amorphous In-Ga-Zn oxide (In:Ga:Zn = 3:1:1), In atom (bonded to 5 O; 3.75 Å from the defect) at interstitial H (charge -1; as H on metal; nearest metals Ga at 1.8 Å, In at 1.9 Å, Zn at 3.0 Å, In at 3.4 Å and In at 3.4 Å) / LAK on r²SCAN geometries (remark: such values missed their lab check, which had only other elements; a learned potential made the glass; usually not the lowest form at this charge) / C_Q(¹¹⁵In) -216 MHz
amorphous In-Ga-Zn oxide (In:Ga:Zn = 10:1:1), In atom (bonded to 5 O; to 6 O without the defect; 2.48 Å from the defect) at an O vacancy (charge +2; the missing O was bonded to 4 In; nearest metals In at 2.3 Å, In at 2.5 Å, In at 2.5 Å, In at 3.1 Å and In at 3.6 Å) / LAK on r²SCAN geometries (remark: such values missed their lab check, which had only other elements; a learned potential made the glass) / C_Q(¹¹⁵In) 361 MHz
indium zinc oxide (amorphous, 5 In per 1 Zn), In atom (bonded to 5 O; 3.64 Å from the defect) at an O vacancy (charge +2; the missing O was bonded to 3 In; nearest metals In at 1.9 Å, In at 2.1 Å, In at 3.0 Å, In at 3.6 Å and In at 3.7 Å) / r²SCAN (remark: such values missed their lab check, which had only other elements; a learned potential made the glass; includes a lasting rearrangement of the glass) / C_Q(¹¹⁵In) 326 MHz / EFG asymmetry parameter η 0.33
indium zinc oxide (amorphous, 1 In per 2 Zn), In atom (bonded to 6 O at 2.17 to 2.34 Å), defect-free, melt-quenched sample 7 / HSE06 on r²SCAN geometries (remark: such values missed their lab check, which had only other elements; a learned potential made the glass) / C_Q(¹¹⁵In) 107 MHz
indium gallium oxide (amorphous, 3 In per 1 Ga), In atom (bonded to 7 O at 2.08 to 2.64 Å), defect-free, melt-quenched sample 8 / r²SCAN (remark: such values missed their lab check, which had only other elements; a learned potential made the glass) / C_Q(¹¹⁵In) -136 MHz / EFG asymmetry parameter η 0.31
amorphous InGaZnO_x (In/Ga/Zn molar ratio 2/1/1), In atom (bonded to 5 O; 3.88 Å from the defect) at an O vacancy holding one H (charge +1; as H on metal; the missing O was bonded to 1 In, 2 Ga and 1 Zn; nearest metals Ga at 1.8 Å, Zn at 1.8 Å, In at 2.2 Å, Ga at 2.9 Å and In at 3.7 Å) / LAK on r²SCAN geometries (remark: such values missed their lab check, which had only other elements; a learned potential made the glass) / C_Q(¹¹⁵In) -219 MHz